HSE06 predicts that orthorhombic FeNbTa in Fmmm has a ΔHf of 0.4 eV per atom.

HSE06 predicts that Tl3TeO3F3 in R3 has a computed Eg^dir of 4.302 eV and a median optical excitation energy of 8.035 eV.